With scalar-relativistic r²SCAN, we obtain for the B + La system (two neutral atoms in free space) (lowest of the calculated electronic states) an energy gap between the two lowest electronic configurations found at 1.6 Å of 0.69 eV, an energy gap between the two lowest electronic configurations found at 1.8 Å of 0.27 eV and an energy gap between the two lowest electronic configurations found at 2 Å of 0.07 eV. With scalar-relativistic r²SCAN, we obtain for the He + Ti system (two neutral atoms in free space) (lowest of the calculated electronic states) an energy gap between the two lowest electronic configurations found at 0.4 Å of 0.03 eV, an energy gap between the two lowest electronic configurations found at 0.45 Å of 0.12 eV, an energy gap between the two lowest electronic configurations found at 0.5 Å of 0.37 eV, an energy gap between the two lowest electronic configurations found at 0.6 Å of 0.77 eV, an energy gap between the two lowest electronic configurations found at 0.7 Å of 0.83 eV and an energy gap between the two lowest electronic configurations found at 0.8 Å of 0.61 eV. With scalar-relativistic r²SCAN, we obtain for the Rb + Hg system (two neutral atoms in free space) (lowest of the calculated electronic states) an energy gap between the two lowest electronic configurations found at 0.8 Å of 0.20 eV, an energy gap between the two lowest electronic configurations found at 0.9 Å of 0.79 eV, an energy gap between the two lowest electronic configurations found at 1 Å of 0.93 eV, an energy gap between the two lowest electronic configurations found at 1.4 Å of 0.96 eV, an energy gap between the two lowest electronic configurations found at 1.5 Å of 0.84 eV and an energy gap between the two lowest electronic configurations found at 1.6 Å of 0.70 eV. With scalar-relativistic r²SCAN, we obtain for an isolated pair of neutral Cl and Sc atoms (lowest electronic state found) an energy gap between the two lowest electronic configurations found at 1.2 Å of 0.01 eV, an energy gap between the two lowest electronic configurations found at 1.3 Å of 0.66 eV, an energy gap between the two lowest electronic configurations found at 1.4 Å of 0.71 eV, an energy gap between the two lowest electronic configurations found at 1.5 Å of 0.65 eV, an energy gap between the two lowest electronic configurations found at 1.6 Å of 0.53 eV and an energy gap between the two lowest electronic configurations found at 1.8 Å of 0.18 eV. Calculations on an isolated pair of neutral Zr and Xe atoms (lowest electronic state found) with scalar-relativistic r²SCAN yield an energy gap between the two lowest electronic configurations found at 0.6 Å of 0.53 eV, an energy gap between the two lowest electronic configurations found at 0.7 Å of 0.89 eV, an energy gap between the two lowest electronic configurations found at 0.9 Å of 0.15 eV, an energy gap between the two lowest electronic configurations found at 1 Å of 0.62 eV, an energy gap between the two lowest electronic configurations found at 1.1 Å of 0.36 eV and an energy gap between the two lowest electronic configurations found at 1.2 Å of 0.25 eV. Calculations on the Ti + Cd system (two neutral atoms in free space) (lowest of the calculated electronic states) with scalar-relativistic r²SCAN yield an energy gap between the two lowest electronic configurations found at 2.2 Å of 0.36 eV, an energy gap between the two lowest electronic configurations found at 2.4 Å of 0.23 eV and an energy gap between the two lowest electronic configurations found at 2.6 Å of 0.15 eV. With scalar-relativistic r²SCAN, we obtain for the H + W system (two neutral atoms in free space) (lowest of the calculated electronic states) an energy gap between the two lowest electronic configurations found at 0.07 Å of 0.98 eV, an energy gap between the two lowest electronic configurations found at 0.1 Å of 0.98 eV, an energy gap between the two lowest electronic configurations found at 0.125 Å of 1 eV, an energy gap between the two lowest electronic configurations found at 0.4 Å of 0.85 eV, an energy gap between the two lowest electronic configurations found at 0.45 Å of 0.58 eV and an energy gap between the two lowest electronic configurations found at 0.5 Å of 0.44 eV. Calculations on the P + Br system (two neutral atoms in free space) (lowest of the calculated electronic states) with scalar-relativistic r²SCAN yield an energy gap between the two lowest electronic configurations found at 0.25 Å of 0.52 eV, an energy gap between the two lowest electronic configurations found at 0.3 Å of 0.10 eV, an energy gap between the two lowest electronic configurations found at 0.6 Å of 0.04 eV, an energy gap between the two lowest electronic configurations found at 0.7 Å of 0.08 eV and an energy gap between the two lowest electronic configurations found at 0.8 Å of 0.60 eV. Calculations on an isolated pair of neutral Li and Cl atoms (lowest electronic state found) with scalar-relativistic r²SCAN yield an energy gap between the two lowest electronic configurations found at 0.05 Å of 0.63 eV, an energy gap between the two lowest electronic configurations found at 0.07 Å of 0.38 eV, an energy gap between the two lowest electronic configurations found at 0.1 Å of 0.39 eV, an energy gap between the two lowest electronic configurations found at 0.125 Å of 0.87 eV and an energy gap between the two lowest electronic configurations found at 0.2 Å of 1 eV. With scalar-relativistic r²SCAN, we obtain for the Na + Y system (two neutral atoms in free space) (lowest of the calculated electronic states) an energy gap between the two lowest electronic configurations found at 1.2 Å of 0.63 eV, an energy gap between the two lowest electronic configurations found at 1.3 Å of 0.23 eV, an energy gap between the two lowest electronic configurations found at 1.4 Å of 0.06 eV, an energy gap between the two lowest electronic configurations found at 1.5 Å of 0.02 eV, an energy gap between the two lowest electronic configurations found at 1.6 Å of 0.21 eV and an energy gap between the two lowest electronic configurations found at 1.8 Å of 0.50 eV. With scalar-relativistic r²SCAN, we obtain for the Ca + Hf system (two neutral atoms in free space) (lowest of the calculated electronic states) an energy gap between the two lowest electronic configurations found at 1.5 Å of 0.57 eV, an energy gap between the two lowest electronic configurations found at 1.6 Å of 0.36 eV, an energy gap between the two lowest electronic configurations found at 1.8 Å of 0.20 eV, an energy gap between the two lowest electronic configurations found at 2 Å of 0.21 eV, an energy gap between the two lowest electronic configurations found at 2.2 Å of 0.23 eV and an energy gap between the two lowest electronic configurations found at 2.6 Å of 0.07 eV. Calculations on an isolated pair of neutral Cu and Ta atoms (lowest electronic state found) with scalar-relativistic r²SCAN yield an energy gap between the two lowest electronic configurations found at 0.35 Å of 0.77 eV, an energy gap between the two lowest electronic configurations found at 0.6 Å of 0.63 eV, an energy gap between the two lowest electronic configurations found at 0.7 Å of 0.80 eV, an energy gap between the two lowest electronic configurations found at 1 Å of 0.96 eV, an energy gap between the two lowest electronic configurations found at 1.1 Å of 0.72 eV and an energy gap between the two lowest electronic configurations found at 1.2 Å of 0.52 eV. With scalar-relativistic r²SCAN, we obtain for an isolated pair of neutral Al and Hf atoms (lowest electronic state found) an energy gap between the two lowest electronic configurations found at 0.25 Å of 0.28 eV, an energy gap between the two lowest electronic configurations found at 0.3 Å of 0.06 eV, an energy gap between the two lowest electronic configurations found at 0.35 Å of 0.56 eV, an energy gap between the two lowest electronic configurations found at 0.6 Å of 0.07 eV, an energy gap between the two lowest electronic configurations found at 0.7 Å of 0.96 eV and an energy gap between the two lowest electronic configurations found at 0.8 Å of 0.02 eV. Calculations on the Te + Ba system (two neutral atoms in free space) (lowest of the calculated electronic states) with scalar-relativistic r²SCAN yield an energy gap between the two lowest electronic configurations found at 1.8 Å of 0.56 eV and an energy gap between the two lowest electronic configurations found at 2 Å of 0.34 eV. Calculations on the Cd + Xe system (two neutral atoms in free space) (lowest of the calculated electronic states) with scalar-relativistic r²SCAN yield an energy gap between the two lowest electronic configurations found at 0.5 Å of 0.86 eV, an energy gap between the two lowest electronic configurations found at 0.6 Å of 0.18 eV, an energy gap between the two lowest electronic configurations found at 0.7 Å of 0.78 eV, an energy gap between the two lowest electronic configurations found at 0.8 Å of 0.01 eV and an energy gap between the two lowest electronic configurations found at 0.9 Å of 0.49 eV. Calculations on an isolated pair of neutral O and Cr atoms (lowest electronic state found) with scalar-relativistic r²SCAN yield an energy gap between the two lowest electronic configurations found at 0.4 Å of 0.51 eV, an energy gap between the two lowest electronic configurations found at 0.45 Å of 0.30 eV, an energy gap between the two lowest electronic configurations found at 0.5 Å of 0.96 eV, an energy gap between the two lowest electronic configurations found at 0.6 Å of 0.50 eV, an energy gap between the two lowest electronic configurations found at 0.7 Å of 0.80 eV and an energy gap between the two lowest electronic configurations found at 0.8 Å of 0.96 eV. With scalar-relativistic r²SCAN, we obtain for the P + Cu system (two neutral atoms in free space) (lowest of the calculated electronic states) an energy gap between the two lowest electronic configurations found at 0.3 Å of 0.66 eV, an energy gap between the two lowest electronic configurations found at 0.6 Å of 0.67 eV, an energy gap between the two lowest electronic configurations found at 0.7 Å of 0.17 eV, an energy gap between the two lowest electronic configurations found at 0.8 Å of 0.22 eV, an energy gap between the two lowest electronic configurations found at 0.9 Å of 0.63 eV and an energy gap between the two lowest electronic configurations found at 1 Å of 0.38 eV. Calculations on the Ag + W system (two neutral atoms in free space) (lowest of the calculated electronic states) with scalar-relativistic r²SCAN yield an energy gap between the two lowest electronic configurations found at 0.4 Å of 0.02 eV, an energy gap between the two lowest electronic configurations found at 0.45 Å of 0.67 eV, an energy gap between the two lowest electronic configurations found at 0.5 Å of 0.61 eV, an energy gap between the two lowest electronic configurations found at 0.6 Å of 0.40 eV, an energy gap between the two lowest electronic configurations found at 0.7 Å of 0.04 eV and an energy gap between the two lowest electronic configurations found at 0.8 Å of 0.19 eV. Calculations on the Rb + Zr system (two neutral atoms in free space) (lowest of the calculated electronic states) with scalar-relativistic r²SCAN yield an energy gap between the two lowest electronic configurations found at 0.6 Å of 0.30 eV, an energy gap between the two lowest electronic configurations found at 0.7 Å of 0.18 eV, an energy gap between the two lowest electronic configurations found at 0.8 Å of 0.60 eV, an energy gap between the two lowest electronic configurations found at 0.9 Å of 0.69 eV, an energy gap between the two lowest electronic configurations found at 1 Å of 0.12 eV and an energy gap between the two lowest electronic configurations found at 1.1 Å of 0.44 eV. Calculations on the Se + Zr system (two neutral atoms in free space) (lowest of the calculated electronic states) with scalar-relativistic r²SCAN yield an energy gap between the two lowest electronic configurations found at 0.3 Å of 0.89 eV, an energy gap between the two lowest electronic configurations found at 0.35 Å of 0.98 eV, an energy gap between the two lowest electronic configurations found at 0.4 Å of 0.89 eV, an energy gap between the two lowest electronic configurations found at 0.45 Å of 0.60 eV, an energy gap between the two lowest electronic configurations found at 1 Å of 0.11 eV and an energy gap between the two lowest electronic configurations found at 1.1 Å of 0.86 eV. Calculations on the Zn + Ta system (two neutral atoms in free space) (lowest of the calculated electronic states) with scalar-relativistic r²SCAN yield an energy gap between the two lowest electronic configurations found at 1.1 Å of 0.34 eV, an energy gap between the two lowest electronic configurations found at 1.2 Å of 0.40 eV, an energy gap between the two lowest electronic configurations found at 1.3 Å of 0.42 eV, an energy gap between the two lowest electronic configurations found at 1.4 Å of 0.37 eV, an energy gap between the two lowest electronic configurations found at 1.5 Å of 0.29 eV and an energy gap between the two lowest electronic configurations found at 1.6 Å of 0.25 eV. With scalar-relativistic r²SCAN, we obtain for a free pair of neutral calcium atoms (lowest of the calculated electronic states) an energy gap between the two lowest electronic configurations found at 0.2 Å of 0.41 eV, an energy gap between the two lowest electronic configurations found at 0.25 Å of 0.14 eV, an energy gap between the two lowest electronic configurations found at 0.3 Å of 0.12 eV, an energy gap between the two lowest electronic configurations found at 0.35 Å of 0.12 eV, an energy gap between the two lowest electronic configurations found at 0.4 Å of 0.96 eV and an energy gap between the two lowest electronic configurations found at 0.45 Å of 0.93 eV. Calculations on an isolated pair of neutral Li and Mg atoms (lowest electronic state found) with scalar-relativistic r²SCAN yield an energy gap between the two lowest electronic configurations found at 0.3 Å of 0.92 eV, an energy gap between the two lowest electronic configurations found at 0.35 Å of 0.52 eV, an energy gap between the two lowest electronic configurations found at 0.4 Å of 0.33 eV, an energy gap between the two lowest electronic configurations found at 0.45 Å of 0.82 eV, an energy gap between the two lowest electronic configurations found at 0.5 Å of 0.59 eV and an energy gap between the two lowest electronic configurations found at 0.6 Å of 0.64 eV. Calculations on the K + Tl system (two neutral atoms in free space) (lowest of the calculated electronic states) with scalar-relativistic r²SCAN yield an energy gap between the two lowest electronic configurations found at 2.2 Å of 0.65 eV, an energy gap between the two lowest electronic configurations found at 2.4 Å of 0.37 eV, an energy gap between the two lowest electronic configurations found at 2.6 Å of 0.10 eV, an energy gap between the two lowest electronic configurations found at 2.8 Å of 0.14 eV and an energy gap between the two lowest electronic configurations found at 3 Å of 0.34 eV.